Computed values

| Crystal | Space group | Case | Functional | Result |
|---|---|---|---|---|
| TiSiC2 | P6_3mc, #186 | +3% biaxial strain parallel to (0001), zero out-of-plane strain | GGA-PBEsol | strain energy 27.36 meV per atom; mean in-plane stress (negative in compression) 12.11 GPa |
| Na2TaNbO6 | Amm2 | +1.6% uniaxial strain along [010] | MACE-MPA-0 (machine-learned potential) | strain energy 1.795 meV per atom; uniaxial normal stress (compression negative) 2.752 GPa |
| rock-salt TaC | Fm-3m, #225 | -1.6% (001) biaxial strain | PET-OMAD-S (machine-learned potential) | strain energy 13.68 meV per atom; mean in-plane stress (negative in compression) -12.97 GPa |
| GeSi3 | Imm2, #44 | +1% (010) biaxial strain | Tersoff (force field) | strain energy 2.627 meV per atom; mean in-plane stress (negative in compression) 2.011 GPa |
| AlInGa2O6 | P-3m1 | -1.5% biaxial strain in the (10-10) plane | GGA-PBE | strain energy 3.901 meV per atom; mean in-plane stress (negative in compression) -3.645 GPa |
| In3GaP4 | R3m, #160 | +1% uniaxial deformation along [0001] | PET-OMat-S (machine-learned potential) | strain energy 0.905 meV per atom; uniaxial normal stress (compression negative) 1.140 GPa |
| ZnSiO3 | C2/m, #12 | +1% uniaxial deformation along [010] | GGA-PBE | strain energy 0.741 meV per atom; uniaxial normal stress (compression negative) 2.677 GPa |
| Sn2AsBr | Pmn21 | -1% biaxial strain in the (010) plane | rev-vdW-DF2 | strain energy 1.074 meV per atom; mean in-plane stress (negative in compression) -0.554 GPa |